crystal  space group  case  functional  calculated electronic band gap [eV]
Ti3TaRu4(110) surface  #123  8.7 Å thick layer  HSE06  0.0